Computed values

[GGA-PBEsol] Cd2HgAsI3 (Pm): Debye temperature from elastic constants = 104.9 K
[optPBE-vdW] IrPtAl2 (P4/mmm): Debye temperature from elastic constants = 359.2 K
[GGA-PBEsol] TaPdZn2 (P4/mmm): Debye temperature from elastic constants = 288.3 K
[MACE-MPA-0 (machine-learned potential)] Zr4C3O (Pm-3m): Debye temperature from elastic constants = 678.1 K
[GGA-PBEsol] MgHgS2 (Pmc21): Debye temperature from elastic constants = 210.3 K
[GGA-PBEsol] NiPtCu8 (P2/m): Debye temperature from elastic constants = 376.8 K
[GGA-PBEsol] Sr2ScNbO6 (C2/m): Debye temperature from elastic constants = 518.4 K
[PET-OMAD-S (machine-learned potential)] YLuSbTe (C2/m): Debye temperature from elastic constants = 171.1 K
[vdW-DF-cx] CsMg4PAs2 (P4/mmm): Debye temperature from elastic constants = 291.2 K
[HSE] Ti2Ta2C3 (C2/m): Debye temperature from elastic constants = 573.9 K
[PET-OMat-S (machine-learned potential)] Ga3PAsSb (C222): Debye temperature from elastic constants = 311.8 K
[GGA-PBEsol] TiMo2V (F-43m): Debye temperature from elastic constants = 374.1 K
[MACE-MPA-0 (machine-learned potential)] Mg2In2I3BrCl2 (Fmmm): Debye temperature from elastic constants = 180.3 K
[PET-MAD-S 1.6 (machine-learned potential)] Al4PAs3 (Pmm2): Debye temperature from elastic constants = 413.0 K
[PET-OMat-S (machine-learned potential)] Al4AsSb3 (Pmm2): Debye temperature from elastic constants = 297.8 K
[GGA-PBEsol] Fe2BiSbO8 (Immm) (remark: not the ground state; doubtful): Debye temperature from elastic constants = 470.8 K